First-principles data

formula & space group & system & functional & remark & result \\
\hline
bilayer of α-In2Se3 (fourfold side down) on α-In2Se3 (fourfold side up) midway between AcBbA BcCaB and AcBbA CaAbC stacking & - & at +1% biaxial strain, sites lettered from the bottom, anions in capitals & rev-vdW-DF2 & not checked against measurements; a layer's own planes slip at some shifts, so it may keep its form only by symmetry; sensitive to the choice of valence shells & interlayer sliding energy measured from the AcBbA BcCaB registry 21.85 meV per unit cell; interlayer spacing d (between the facing atomic planes) 3.155 Å \\
orthorhombic LiCaGe$_2$ & Pnma & r2SCAN structure, axes b < a < c & LAK + Boltzmann transport with a constant mean free path & the same calculation in r2SCAN missed its lab check; so anisotropic that a polycrystal's value can lie far from the mean & ordinary low-field Hall coefficient R$_H$ for B ∥ a at 295 K (negative for electrons) 4.52 ×10⁻¹⁰ m³/C; low-field ordinary Hall constant at 295 K for a field applied along the b direction (positive if hole-like) 11.3 ×10⁻¹⁰ m³/C; initial slope dρ_H/dB of the ordinary Hall resistivity at 295 K for B ∥ c (negative if electron-like) 6.96 ×10⁻¹⁰ m³/C; ordinary Hall coefficient R$_0$ in the weak-field limit at 295 K, averaged over directions (negative for electron-like carriers) 7.59 ×10⁻¹⁰ m³/C \\